Calculated properties

Crystal; Case; Method; Closest P-Ir separation at the solute atom [Å]; net atomic charge of the P solute (Bader) [e]; Voronoi volume of the P solute [Å3]
P impurity in the Σ5 (001) twist GB of fcc Ir; most stable site, solute coverage of 1 atom per 0.74 nm²; r2SCAN meta-GGA; 2.25; 0.25; 14.3